DFT results

Compound; Symmetry; Theory; Remark; Excess enthalpy over a mechanical mixture of I4/mmm La4PSe3 and I4/mmm La4PS3 [meV/atom]
La4PSeS2; I-4m2, tetragonal; LDA; doubtful: it includes the strain energy of another functional's geometry; 8.040